DFT results

Crystal; Space group; System; Functional; Surface energy [J m-2]
LiCuO; I4/mmm; (110) surface; DFT (r2SCAN); 0.5
Zr3Ga3Al; Cmcm; (131) surface; DFT (r2SCAN); 1.6
orthorhombic Y2Ir2Ga(001) surface; #71; -; DFT (r2SCAN); 1.2
orthorhombic PrNiSn2(110) surface; #63; spin-restricted; DFT (r2SCAN); 0.9
orthorhombic NiTeO3 (nickel(II) tellurite); #62; (110) surface; r2SCAN+U; 0.6
Y6WO12; R-3; (21-31) surface; DFT (r2SCAN); 1.0
Rb2AgNbS4; Fddd; (013) surface; r2SCAN+rVV10; 0.3
tetragonal CaNi2As2(001) surface; #139; spin-restricted; r2SCAN+rVV10; 1.1
D8m pentavanadium trisilicide(211) surface; -; -; DFT (r2SCAN); 2.6
SrCoO2; Cmcm; (221) surface; DFT (r2SCAN); 0.9
cubic V6PdGa(221) surface; #200; -; DFT (r2SCAN); 2.5
Sb5Se5S2; C2/m; (31-1) surface; r2SCAN+D4; 0.2
La2In3Sn3; P4mm; (113) surface; DFT (r2SCAN); 0.7
Eu3HgO; Pm-3m; (100) surface; r2SCAN+rVV10; 0.8
CdSnGeAsP; P1; (01-2) surface; r2SCAN+rVV10; 0.7
trigonal SrInGeH(0001) surface; #156; -; r2SCAN+rVV10; 0.7
orthorhombic BaY2O4 (barium yttrium oxide); #62; (001) surface; r2SCAN+rVV10; 1.1
MgZn2-type ZrTc2(11-23) surface; -; -; DFT-PBEsol; 2.9
L10 MgIn(101) surface; -; -; r2SCAN+rVV10; 0.7
orthorhombic Ag2GeTeS2(011) surface; #44; -; r2SCAN+rVV10; 0.4
rhombohedral FeCo6(21-31) surface; #148; -; DFT (r2SCAN); 2.4
monoclinic Cd2Zn2TeSe3(101) surface; #5; -; DFT (r2SCAN); 0.3
CaHf3N4; P63/mmc; (10-12) surface; DFT (r2SCAN); 1.8
cubic CeIr2(210) surface; #227; -; DFT-PBEsol; 2.2
Hg3CdSe4; Pmn21; (010) surface; r2SCAN+rVV10; 0.3
rhombohedral Pb4Sb3(10-17) surface; #166; -; r2SCAN+rVV10; 0.5
hexagonal RbYTe2(10-10) surface; #194; -; DFT (r2SCAN); 0.4
α-tellurium(IV) oxide(201) surface; -; -; r2SCAN+U+rVV10; 0.7
monoclinic CaCu3Mn2Ru2O12(001) surface; #12; -; DFT (r2SCAN); 1.5
orthorhombic Ca2SnO4 (dicalcium stannate); #61; (100) surface; DFT (r2SCAN); 1.2
Nb2AlC MAX phase(20-21) surface; -; -; DFT (r2SCAN); 2.3
tetragonal ZrCuGe2(110) surface; #129; -; DFT (r2SCAN); 1.6